Si30B8O72 glass (a borosilicate with cation ratio B:Si = 4:15), one N2 molecule, at one cell's bottleneck, in a ring of 6 Si, 2 B and 8 O atoms, centred 2.04 Å from the nearest atom of the undisturbed glass, closest contact N to O 2.47 Å
functional: r2SCAN on r2SCAN+rVV10 geometries
remark: not checked against measurements; the glass is a bond-switching model
permeation barrier (highest point on the lowest-barrier path through the glass, relative to the free gas): 1.31 eV
bottleneck energy of the easiest diffusion path through the glass, relative to the most stable site: 1.39 eV

glassy WO3, one Ar atom, in the limiting constriction of one cell, whose centre lies 2.71 Å from the nearest atom of the undistorted network, shortest contact 2.97 Å for Ar···O
functional: PBE0-D3(BJ) on r2SCAN+rVV10 geometries
remark: not checked against measurements; a learned potential made the glass; its cells are open ones, with large voids; a lower path may be missing; the top is approximate, as no saddle converged
permeation barrier (highest point on the lowest-barrier path through the glass, relative to the free gas): -0.09 eV
bottleneck energy of the easiest diffusion path through the glass, relative to the most stable site: 0.17 eV

glassy SnO2, one Ne atom
functional: PBE0-D3(BJ) on r2SCAN+rVV10 geometries
remark: not checked against measurements; a learned potential made the glass
activation energy for permeation, from the gas phase to the top of the easiest path through the glass (median of 5 cells): 2.82 eV
5-cell median of the bottleneck energy on the easiest diffusion path through the glass, relative to the most stable site: 2.23 eV

glassy GeO2, one N2 molecule
functional: r2SCAN on r2SCAN+rVV10 geometries
remark: not checked against measurements; a learned potential made the glass; in some cells the top is approximate, as no saddle converged
activation energy for permeation, from the gas phase to the top of the easiest path through the glass (median of 5 cells): 0.92 eV
5-cell median of the bottleneck energy on the easiest diffusion path through the glass, relative to the most stable site: 1.01 eV

glassy HfO2, one triplet O2 molecule, at one cell's bottleneck, in a ring of 4 Hf and 4 O atoms, centred 1.77 Å from the nearest atom of the undisturbed glass, closest contact O to O 2.09 Å
functional: PBE0-D3(BJ) on r2SCAN+rVV10 geometries
remark: not checked against measurements; a learned potential made the glass; the search can miss sites where the gas takes an electron or reacts; for the intact gas, which may also react with the glass; the gas is partly an ion, which semilocal DFT favours; some of the gas's spin passes to the glass; a lower path may be missing
permeation barrier (highest point on the lowest-barrier path through the glass, relative to the free gas): 4.90 eV
bottleneck energy of the easiest diffusion path through the glass, relative to the most stable site: 3.29 eV

SiOₓ (amorphous, x = 1.75, cell formula Si40O70), one H2O molecule, at one cell's bottleneck, in a ring of 10 Si and 9 O atoms, centred 2.03 Å from the nearest atom of the undisturbed glass, closest contact H to O 1.68 Å
functional: r2SCAN on r2SCAN+rVV10 geometries
remark: not checked against measurements; the glass is a bond-switching model
permeation barrier (highest point on the lowest-barrier path through the glass, relative to the free gas): 0.48 eV
bottleneck energy of the easiest diffusion path through the glass, relative to the most stable site: 0.80 eV

amorphous GeSe2, one Ne atom, at one cell's bottleneck, centred 2.62 Å from the nearest atom of the undisturbed glass, closest contact Ne to Se 2.84 Å
functional: PBE0-D3(BJ) on r2SCAN+rVV10 geometries
remark: not checked against measurements; a learned potential made the glass
permeation barrier (highest point on the lowest-barrier path through the glass, relative to the free gas): 0.39 eV
bottleneck energy of the easiest diffusion path through the glass, relative to the most stable site: 0.47 eV

glassy As2Se3, one triplet O2 molecule, in the limiting constriction of one cell, whose centre lies 2.22 Å from the nearest atom of the undistorted network, shortest contact 2.83 Å for O···As
functional: r2SCAN+rVV10
remark: not checked against measurements; a learned potential made the glass; the search can miss sites where the gas takes an electron or reacts; what the saddle joins is unconfirmed; one of the path's saddles is unconfirmed, so the barrier may be too low; the top is approximate, as no saddle converged
permeation barrier (highest point on the lowest-barrier path through the glass, relative to the free gas): 0.57 eV
bottleneck energy of the easiest diffusion path through the glass, relative to the most stable site: 0.77 eV
permeation-barrier zero-point correction ΔE_ZPE: 0.02 eV

a-Si:H with 10 at.% H (H12Si108 model), one Xe atom, at one cell's bottleneck, in a ring of 15 Si atoms, centred 1.26 Å from the nearest atom of the undisturbed glass, closest contact Xe to H 2.64 Å
functional: PBE0-D3(BJ) on r2SCAN+rVV10 geometries
remark: not checked against measurements; a learned potential made the glass
permeation barrier (highest point on the lowest-barrier path through the glass, relative to the free gas): 4.20 eV
bottleneck energy of the easiest diffusion path through the glass, relative to the most stable site: 3.19 eV

glassy Sc2O3, one He atom, at one cell's bottleneck, in a ring of 4 Sc and 4 O atoms, centred 1.51 Å from the nearest atom of the undisturbed glass, closest contact He to Sc 2.15 Å
functional: r2SCAN on r2SCAN+rVV10 geometries
remark: not checked against measurements; a learned potential made the glass; bonds of the glass change; a lower path may be missing
permeation barrier (highest point on the lowest-barrier path through the glass, relative to the free gas): 1.92 eV
bottleneck energy of the easiest diffusion path through the glass, relative to the most stable site: 1.59 eV

glassy GeS2, one N2 molecule, in the limiting constriction of one cell, whose centre lies 2.5 Å from the nearest atom of the undistorted network, shortest contact 2.93 Å for N···S
functional: PBE0-D3(BJ) on r2SCAN+rVV10 geometries
remark: not checked against measurements; a learned potential made the glass
permeation barrier (highest point on the lowest-barrier path through the glass, relative to the free gas): 0.39 eV
bottleneck energy of the easiest diffusion path through the glass, relative to the most stable site: 0.68 eV

glassy La2Si2O7, one Kr atom, in the limiting constriction of one cell, whose centre lies 1.98 Å from the nearest atom of the undistorted network, shortest contact 2.78 Å for Kr···O
functional: r2SCAN+rVV10
remark: not checked against measurements; a learned potential made the glass; bonds of the glass change; the gas only turns or shifts at the saddle; a lower path may be missing
permeation barrier (highest point on the lowest-barrier path through the glass, relative to the free gas): 3.37 eV
permeation-barrier zero-point correction ΔE_ZPE: 0.02 eV

a-SiCN:H with 21 at.% H (modeled as Si46N32C26H28), one Kr atom, at one cell's bottleneck, in a ring of 10 Si, 7 C and 3 N atoms, centred 1.73 Å from the nearest atom of the undisturbed glass, closest contact Kr to H 2.34 Å
functional: r2SCAN+rVV10
remark: not checked against measurements; the glass is a bond-switching model
permeation barrier (highest point on the lowest-barrier path through the glass, relative to the free gas): 1.13 eV
permeation-barrier zero-point correction ΔE_ZPE: 0.01 eV

glassy Hf2Si2O5N2, one H2O molecule, at one cell's bottleneck, in a ring of 3 Hf, 2 Si, 1 N and 4 O atoms, centred 1.84 Å from the nearest atom of the undisturbed glass, closest contact H to O 1.45 Å
functional: r2SCAN on r2SCAN+rVV10 geometries
remark: not checked against measurements; a learned potential made the glass; for the intact gas, which may also react with the glass
permeation barrier (highest point on the lowest-barrier path through the glass, relative to the free gas): 1.67 eV
bottleneck energy of the easiest diffusion path through the glass, relative to the most stable site: 2.76 eV

glassy MgAl2O4, one Ar atom, at one cell's bottleneck, in a ring of 4 Al, 1 Mg and 5 O atoms, centred 1.57 Å from the nearest atom of the undisturbed glass, closest contact Ar to O 2.48 Å
functional: PBE0-D3(BJ) on r2SCAN+rVV10 geometries
remark: not checked against measurements; a learned potential made the glass; bonds of the glass change; a lower path may be missing
permeation barrier (highest point on the lowest-barrier path through the glass, relative to the free gas): 4.42 eV
bottleneck energy of the easiest diffusion path through the glass, relative to the most stable site: 3.85 eV

FSG dielectric (SiOF) with [F] = 7 at.% (Si36F8O68), one Kr atom, at one cell's bottleneck, in a ring of 10 Si and 10 O atoms, centred 1.65 Å from the nearest atom of the undisturbed glass, closest contact Kr to F 2.71 Å
functional: rev-vdW-DF2 on r2SCAN+rVV10 geometries
remark: not checked against measurements; the glass is a bond-switching model
permeation barrier (highest point on the lowest-barrier path through the glass, relative to the free gas): 1.42 eV
bottleneck energy of the easiest diffusion path through the glass, relative to the most stable site: 1.67 eV